bare buckled-dimer Si(100)-p(2×2) surface, band of the C-C stretch of CH3 bonded to C (one mode per cell) at the reacting site after the step Hf(NEtMe)4 → Hf(NEtMe)3* + NEtMe*, lateral cell size 1.2 nm²; DFT (PBEsol) (remark: the product may have lower forms); average bond length for the stretching mode: 1.517 angstrom
low-cristobalite SiO₂(101) (single-silanol coverage: 4.9 nm⁻²), band of the Hf-O stretch of OH bonded to Hf (mixed with the motion of the slab's own bonds; the highest in wavenumber of 3 such; one mode per cell) at the reacting site before the step Hf-O-H* + HfCl4 → Hf-O-HfCl3* + HCl (earlier: HfCl4 binds at O-H and loses Cl as HCl, then H2O replaces the grafted group's Cl with OH, releasing HCl (three times)), lateral cell size 1.6 nm²; DFT (PBEsol); average bond length for the stretching mode: 1.914 angstrom